* ScZrCu6 (Pmm2, no. 25): r2SCAN mean Bader charge on scandium atoms 1.57 e, mean Bader charge on zirconium atoms 1.56 e, mean Bader charge on copper atoms -0.52 e
* KTlMgBr4 (P21/m, no. 11): r2SCAN+rVV10 mean Bader charge on potassium atoms 0.85 e, mean Bader charge on thallium atoms 0.72 e, mean Bader charge on magnesium atoms 1.68 e, mean Bader charge on bromine atoms -0.81 e